Li₂PbZnO₄ (space group No. 82), (100) face / r²SCAN+rVV10 / depth of the valence band maximum below the vacuum level in semilocal DFT: 7.64 eV / electron affinity (semilocal DFT): 6.35 eV
lead tetrafluoride (PbF₄) (space group No. 141), (101) face / r²SCAN+rVV10 / depth of the valence band maximum below the vacuum level in semilocal DFT: 10.82 eV / electron affinity (semilocal DFT): 8.79 eV
Nb₆Mo₃O₁₈(SeO₃)₄(SeO₄)₂ (space group No. 5), (001) face / r²SCAN+rVV10 / depth of the valence band maximum below the vacuum level in semilocal DFT: 9.01 eV / electron affinity (semilocal DFT): 6.14 eV
Li₂PdCl₆ (space group No. 2), (001) face / r²SCAN+rVV10 / depth of the valence band maximum below the vacuum level in semilocal DFT: 8.14 eV / electron affinity (semilocal DFT): 6.51 eV
UO3 (space group Pm-3m), (100) surface, atoms: as cut / r²SCAN+rVV10 / depth of the valence band maximum below the vacuum level in semilocal DFT: 8.27 eV / electron affinity (semilocal DFT): 6.43 eV
copper(I) tetrachloroaluminate (CuAlCl₄) (space group No. 82), (100) face / r²SCAN+rVV10 / depth of the valence band maximum below the vacuum level in semilocal DFT: 6.24 eV / electron affinity (semilocal DFT): 3.03 eV
stibioclaudetite (SbAsO₃) (space group No. 14), (010) face / r²SCAN+rVV10 / depth of the valence band maximum below the vacuum level in semilocal DFT: 5.97 eV / electron affinity (semilocal DFT): 2.29 eV
2H-CuInO2 (space group P63/mmc), (10-10) surface, against: TiO2 / r²SCAN+rVV10 / depth of the valence band maximum below the vacuum level in semilocal DFT: 5.18 eV / electron affinity (semilocal DFT): 4.50 eV
alpha-ZrNI (space group Pmmn), (001) surface / r²SCAN+rVV10 / depth of the valence band maximum below the vacuum level in semilocal DFT: 6.08 eV / electron affinity (semilocal DFT): 4.45 eV
K2CuP (space group Cmcm), (100) surface / r²SCAN+rVV10 / depth of the valence band maximum below the vacuum level in semilocal DFT: 1.56 eV / electron affinity (semilocal DFT): 0.26 eV
K₂AgP (space group No. 63), (100) face / r²SCAN+rVV10 / depth of the valence band maximum below the vacuum level in semilocal DFT: 2.06 eV / electron affinity (semilocal DFT): 0.62 eV
I-copper tungsten sulfide, (001) face / r²SCAN+rVV10 / depth of the valence band maximum below the vacuum level in semilocal DFT: 5.81 eV / electron affinity (semilocal DFT): 4.26 eV